Simulation summary

Within r2SCAN+rVV10//rev-vdW-DF2, the reaction Si2H6* → 2 SiH3* on Mo(110) precovered with 8.9 Cl per nm² (1.12 nm² cell) (remark: the same calculation in rev-vdW-DF2 missed its lab check on clean surfaces' barriers; an adsorbed state may be short-lived; the layer rearranges into a higher form than its reference, and a lower one may exist; only an estimate, as no saddle converged) is found to have a transition-state energy relative to the adsorbed reactant of 1.18 eV. The reaction Hf(NMe2)4 → C8H23HfN4* + H* (by C-H scission; Hf(NMe2)4 = tetrakis(dimethylamido)hafnium) at a full inhibitor layer of hexanethiol (bound by HexSH → C6H13S* + ½ H2; 5.7 per nm²) on clean Ru(0001) (cell footprint 1.57 nm², gas pressure set to 10 Pa) was studied in transition-state theory on r2SCAN+rVV10 (remark: not checked against measurements; from a constrained structure, not a true saddle; with estimated vibrations), where its activation energy for reaction out of the adsorbed state from the Arrhenius equation at 250 °C equals 6.73 eV, its base-10 logarithm of the Arrhenius A factor for reaction from the adsorbed precursor state in s⁻¹ at 250 °C equals 8.6, its lg(k/s⁻¹) for the reaction starting from the adsorbed state, 250 °C equals -56.2 and its log10 of the probability of reaction per gas-surface collision at 250 °C equals -71.7. Within r2SCAN + defect scattering theory, off-center O on Si's site in NiSi (Pnma) (remark: not checked against measurements) is found to have a Tr(Δρ0)/(3c) (c → 0) of 31.1 μΩ cm per at.%, an a-axis residual resistivity per atomic percent in the dilute limit of 24.2 μΩ cm per at.%, a dilute-limit defect resistivity per at.% for current along b of 31.4 μΩ cm per at.% and an out-of-plane (c-axis) residual resistivity per at.%, dilute limit of 37.7 μΩ cm per at.%. The reaction SiMe3(NMe2) → SiMe3* + NMe2* (opening one of the surface's Si-N bonds; SiMe3(NMe2) = (dimethylamino)trimethylsilane) on amorphous Si3N4 slab terminated by F (4.3 per nm²) and NH (4.3 per nm²) (cell footprint 1.16 nm², gas pressure set to 10 Pa) was studied in transition-state theory on optB88-vdW//r2SCAN+rVV10 (remark: r2SCAN+rVV10 missed its lab check on sticking probabilities; its edge-sharing tetrahedra may be unusually reactive; one patch of a glass that a learned potential made; the product can fall back, so it assumes a further step that takes 1 s; the saddle covers only part of the step; the slab has a lower form; with estimated vibrations), where its common logarithm of the net per-site reaction rate in s⁻¹ at 150 °C, competition from other reactions ignored equals -6.3, its common logarithm of the net per-site reaction rate in s⁻¹ at 250 °C, competition from other reactions ignored equals -8.0, its common logarithm of the net per-site reaction rate in s⁻¹ at 350 °C, competition from other reactions ignored equals -9.3 and its common logarithm of the net per-site reaction rate in s⁻¹ at 450 °C, competition from other reactions ignored equals -10.3. Within PBEsol, Pca2₁ Hf0.5Zr0.5O2 with 6.25% La on cation sites, compensated by vacancies on 1.56% of O sites ((001) thin film, +1% epitaxial strain, one Hf15Zr15La2O63 SQS supercell, lowest unconstrained path found for ferroelectric switching of 32 f.u.) (remark: not checked against measurements) is found to have a switching barrier Eb of 19.1 meV per formula unit. the gas-phase dissociation IrCp(CO)(PF3) → IrCp(CO) + PF3 was studied in B2GP-PLYP-D3(BJ)//ωB97X-D3(BJ) (remark: not checked against measurements; a ground state's spin is unsure), where its bond cleavage energy at 0 K equals 3.29 eV. Within HISS, three-coordinated Si defect (2 × N, 1 × O neighbors) near the interface of Si(001) with Si4O5N2 (1.9 Å into the amorphous Si4O5N2 from interface 1, total charge +1, reaction: Si-H + H on an anion → bare Si + H2) (remark: one path at one site in one model; the bonds that change differ from those named; not checked against measurements) is found to have a reverse reaction barrier of 1.20 eV. Within LAK on r2SCAN geometries, an O atom (bonded to 1 In and 3 Zn at 1.98 to 2.22 Å) in a-In-Zn-O (cation ratio In:Zn = 5:1) (defect-free, melt-quenched sample 2) (remark: such values missed their lab check; a learned potential made the glass) is found to have a ¹⁷O quadrupole coupling C_Q (eQV_zz/h) of -2.95 MHz. The ligand transfer F* + SiHCl(CH3)2 → H* + SiFCl(CH3)2, which hands H to a top Al atom (originally bonded to 3 O and 3 F) on fluorinated α-Al2O3(0001) with 15.3 F/nm² (A = 1.37 nm² per surface cell) was studied in r2SCAN+rVV10, where its H-Al distance of the newly formed bond in the product equals 1.66 Å. HfGa2-type TiAl2 was studied in r2SCAN+rVV10//rev-vdW-DF2 (remark: not checked against measurements), where its Gibbs free energy of formation at 200 °C (harmonic approximation) equals -0.447 eV/atom, its Gibbs free energy of formation at 300 °C (harmonic approximation) equals -0.440 eV/atom and its Gibbs free energy of formation at 400 °C (harmonic approximation) equals -0.434 eV/atom. amorphous gallium zinc oxide (Ga:Zn = 5:1 in atomic ratio) with interstitial oxygen (at a site where it rests at charge 0 as a peroxide ion, with O bonded to Ga at 2.00 Å, Zn at 2.32 Å, and O bonded to Ga at 1.89 Å, Ga at 1.93 Å, Fermi level at the conduction band minimum, against ½O2) was studied in HSE06 (remark: a learned potential made the glass; not checked against measurements, and a related check on crystals missed; one site in one model), where its formation energy in charge state 0 equals 1.09 eV and its formation energy in charge state -2 equals -2.32 eV. the dissociation of adsorbed WBr2 into adsorbed WBr and Br on W(110) was studied in rev-vdW-DF2 (remark: this method puts whole depositions too far uphill), where its reaction energy E_rxn, non-interacting separate adsorbates equals 0.02 eV. Within r2SCAN + Landauer transport, interstitial C at the (211) twin boundary in θ-CuAl2 (2.71 solute atoms per nm²) (remark: this method missed its lab check on pure metals' clean boundaries; may include another fault beside the boundary; the solute changed the boundary's structure; may not be converged) is found to have an additional specific resistance due to the solute of 0.203 fΩ m², an areal resistance of 1.12 fΩ m², a ⟨R⟩, average electron reflection probability of 51.5 % and an area-normalised Landauer conductance, G/A of 0.4611 ×10¹⁵ S/m². the aqueous cleavage of the Si-O bond of Si(CH2Cl)(OH)2-OSiH3 (a cluster model of a low-k film or a silane's monolayer) by water (associative reaction in pure water with 3 more waters included explicitly) was studied in ωB97M-V/SMD//B3LYP-D4 (remark: this method missed its lab check), where its free energy of activation ΔG_act (25 °C, max. rise from reactants or any prior minimum) equals 92.2 kJ mol⁻¹ and its log10 of the per-bond transition state theory rate in s⁻¹ at 25 °C in pure H2O equals -3.4. Within r2SCAN, a Zn atom (neighbours O at 1.91, 1.93, 1.96 and 2.00 Å; nearest metal Zn at 2.96 Å; 6.22 Å from the defect) at interstitial H (charge 0; as H on metal; nearest metals Zn at 1.6 Å, In at 2.0 Å, Zn at 2.5 Å, Zn at 2.7 Å and Ga at 3.0 Å) in amorphous InGaZnO4 (remark: a learned potential made the glass; the structure isn't a minimum in HSE06; the isotropic part lacks core polarization; this form is never the stable one in HSE06) is found to have an isotropic ⁶⁷Zn hyperfine coupling constant of -3.7 MHz, a principal value of A(⁶⁷Zn) with the smallest magnitude of -2.7 MHz, an intermediate-magnitude principal value of the ⁶⁷Zn hyperfine tensor of -2.9 MHz and a ⁶⁷Zn HFC tensor principal value of greatest magnitude of -5.7 MHz. Within r2SCAN+rVV10, one Kr atom in vitreous SiO2 (most stable site in a single supercell, center 3.54 Å from the nearest unperturbed host atom, shortest guest–host distance d(Kr–O) = 3.55 Å, static) (remark: a learned potential made the glass) is found to have an ω_harm of the guest (highest mode, fixed host) of 40 1/cm, a 2nd highest harmonic frequency of the guest (host atoms fixed) of 30 1/cm and a 3rd highest harmonic vibrational wavenumber of the guest in the rigid glass of 20 1/cm. the gas-phase ligand-exchange reaction BCl3 + SiH2I2 → BCl2I + SiH2ClI was studied in ωB97X-D3(BJ), where its length of the newly formed B–I bond in the first product equals 2.11 Å, its first-product Mayer bond order for the newly created B–I bond equals 1.32, its Hirshfeld charge of B in the first product equals 0.11 e, its Si-Cl bond length in the second product (bond formed by the reaction) equals 2.04 Å, its MBO(Si–Cl) for the new bond in the second product equals 1.18 and its Hirshfeld partial charge q(Si) in the second product equals 0.30 e. layered hexagonal GaN alloyed with Lu (4.17% of the cation sublattice), flat layers imposed (zero external stress, random alloy modelled by one Ga46Lu2N48 SQS) was studied in r2SCAN+rVV10, where its volume/cation equals 22.51 Å^3 and its axial ratio equals 1.411. the gas-phase dissociative ionization e⁻ + SiH3CH2SiH2Me → CH3SiH2CH2SiH2 + H⁺ + 2 e⁻ (parent molecule: 1,3-disilabutane) was studied in r2SCAN-D4//ωB97X-D3(BJ) (remark: not checked against measurements), where its thermochemical onset at 0 K equals 17.30 eV. A substitutional Sc atom (ScRh) in rhodium metal (Fm-3m) was studied in PBEsol (remark: this method missed its lab check), where its formation energy change ΔE_form for a -1.5% hydrostatic change in cell volume equals 107 meV, its formation energy change ΔE_form for a +1.5% hydrostatic change in cell volume equals -108 meV, its change in defect formation energy at -2% biaxial strain in the (111) plane equals 201 meV, its change in defect formation energy at +2% biaxial strain in the (111) plane equals -218 meV, its formation energy relative to the unstrained crystal at -1% strain under [100] uniaxial stress equals 26 meV and its formation energy relative to the unstrained crystal at +1% strain under [100] uniaxial stress equals -30 meV. loss of a neutral O atom from gaseous MoO⁻ to give Mo⁻ was studied in ωB97M-V//ωB97X-D3(BJ) (remark: not checked against measurements; a ground state's spin is unsure), where its E_diss at 0 K equals 5.73 eV. Within transition-state theory on r2SCAN+rVV10, the reaction HfCpCl3 → HfCl3* + C5H5* (HfCpCl3 = trichloro(cyclopentadienyl)hafnium) on clean C54-TiSi2(001) surface (cell footprint 1.57 nm², gas pressure set to 10 Pa) (remark: this method missed its lab check on sticking probabilities; a higher saddle may lie on the way; includes a rearrangement of the surface; other bonds change too; the slab has a lower form; with estimated vibrations) is found to have a base-10 logarithm of the Arrhenius A factor for reaction from the adsorbed precursor state in s⁻¹ at 250 °C of 13.7 and a lg(k/s⁻¹) for the reaction starting from the adsorbed state, 250 °C of 8.3. Within HSE06, the C–H complex (C_N–H_i) in wurtzite aluminum nitride (P6_3mc) (charge -1, spin 1/2, about Cs symmetry, nucleus: Al with 4 N at 1.85 to 1.90 Å, 4.06 Å from the atom with the most spin, mean of 2 alike) (remark: this charge is never the stable one) is found to have a quadrupole coupling constant CQ(²⁷Al) of -2.97 MHz, a quadrupolar asymmetry parameter ηQ of 0.85, a net spin within the atom's Voronoi cell of 0.005 electrons, a local s-channel spin population (PAW-sphere projection) of 0.002 electrons, a PAW-sphere p spin population of the atom of 0.002 electrons and a Nd↑ − Nd↓ in the atom's PAW sphere of 0.001 electrons. Within r2SCAN+rVV10, HfCl4 adsorbed on a full inhibitor layer of CF3COOH (bound by CF3COOH → C2O2F3* + ½ H2; 6.1 per nm²), less one molecule per cell, on clean Cu(111) (slab cell with a surface area of 1.48 nm²) (remark: not checked against measurements; it binds more strongly between the inhibitors) is found to have an adsorption energy of the intact molecule, negative when bound of -0.70 eV.